When CaYRh2Ga [Imm2] is calculated with DFT (r2SCAN), the unscreened plasma energy of free electrons is 4.12 eV, the least unscreened plasma energy over polarisations is 3.44 eV, the lowest plasmon is 11.95 eV, the sunlight absorbed by an opaque piece is 45 %, the daylight through a 10 nm film is 33 % and the width of hyperbolic range is 0.00 eV.